ZrGeSSe3 [Cmc2_1] was studied in TM, where its computed largest E_g near the Fermi energy equals 0.674 eV and its computed energy separation between the highest filled and lowest empty states equals 0.674 eV.
A (11-20)-oriented surface of CsScMnBr6 [P312] (3.4 Å thick) was studied in PBEsol+DMFT, where its largest screened d-shell local moment in the paramagnetic phase equals 4.857 μ_B and its instantaneous d-shell moment (maximum over sites) equals 4.871 μ_B.
Within PBEsol, Mg2SeTe [I-42d] is found to have a C44 of 19.36 GPa, a Voigt-Reuss-Hill Poisson ratio ν_VRH of 0.357, a polycrystalline longitudinal sound velocity of 4.074 km s⁻¹, a transverse elastic wave velocity in the polycrystal of 1.919 km s⁻¹ and a Θ_D (elastic) of 208.0 K.
Neutral Cu_{i} in K2AlH5 [P4/mmm] (32-atom simulation cell) was studied in PBEsol (remark: doubtful: the moment doesn't fit the electron count, so bands are partly filled on this k-mesh), where its computed largest E_g near the Fermi energy equals 0.949 eV and its computed energy separation between the highest filled and lowest empty states equals 0.000 eV.
Within PBEsol, BaCa3Ru4O12 [Pm] (remark: doubtful) is found to have a magnetic moment of 0.32 μB/atom.
Within HISS, a neutral Ir vacancy (next to 2 In and 10 Ir) in Ir7In [Fm-3m] (32-atom cell) is found to have a density of states within about 0.4 eV of the Fermi energy of 0.477 states/eV per atom.
Within PET-OMat-S+D3(BJ) (machine-learned potential), Sr2ZnAsBi [Cmc2_1] is found to have a bulk modulus of 36 GPa.
Neutral v_{W} in ZrTa2WC4 [I-4m2] (32-atom simulation cell) was studied in HSE06, where its density of states within about 0.4 eV of the Fermi energy equals 0.242 states/eV per atom.
Ba_{Cs} in CsVS3 [P-1] (with 16.7% barium) was studied in PBEsol, where its a-axis lattice constant equals 5.800 Å, its cell parameter along the b axis equals 7.165 Å, its c-axis length equals 7.442 Å, its average distance from the impurity site to the 8 nearest atoms equals 3.308 Å and its relative variation of the volume per atom equals -2.750 %.
Within optB88-vdW, W2SeTe3 [Cm] (remark: doubtful: it includes the strain energy of another functional's geometry) is found to have a ΔH_f of -0.04 eV atom⁻¹.
A (11-20)-oriented surface of Ag2GaAl4 [R-3m] (7.5 Å thick) was studied in r²SCAN, where its electron work function equals 4.30 eV.
Within B3PW91, CsRbNa2Zn2S4 [C2] is found to have a computed E_gap of 3.81 eV.
Within HSE06, a (001)-oriented surface of CrAg8 [I4/mmm] (4.1 Å thick) is found to have a computed E_gap of 0.00 eV.
Se_{Te} in Zr6AlTe2 [P31m] (substituted fraction x = 1/6) was studied in r²SCAN-L (remark: doubtful: it includes the strain energy of another functional's geometry), where its substitution energy E_sub equals -0.44 eV.
Within vdW-DF2, the (100) surface of ZrIrSi [Pnma] (13.0 Å film) is found to have an electron work function of 4.64 eV.
CdZn2STe2 [I-4m2] was studied in rMS-RPBEl (remark: doubtful: it includes the strain energy of another functional's geometry), where its ΔH_f equals -0.45 eV atom⁻¹.